Calculated properties

According to Boltzmann equation in PET-MAD, on a structure that the potential relaxed and DFT didn't, MgRh2O4 (Fd-3m) (temperature: 300, grain: 50) has a mean lattice thermal conductivity in grains of 50 nm at 300 K by the Boltzmann equation in a learned potential of 13.22 W/(m K).